Computed values

crystal; symmetry; case; functional; remark; result
RuAsSe; P21/c, monoclinic; -; HSE06; -; calculated lowest direct band-gap energy E_dir 1.589 eV
NaPbIrH6; F-43m, cubic; manganese on the iridium site (MnIr), 1 in every 4 substituted; r2SCAN; -; net spin magnetization integrated over the cell 2 Bohr magnetons
NbV4Fe5; P4/mmm, tetragonal; (1 1 0) facet, 7.9 Å thin film; r2SCAN; doubtful; surface energy σ 2.42 J/m2
Ca8AuBi5; I-4, tetragonal; -; HSE06; -; "calculated largest E_g near the Fermi energy 0.828 eV; calculated occupied-unoccupied gap 0.828 eV"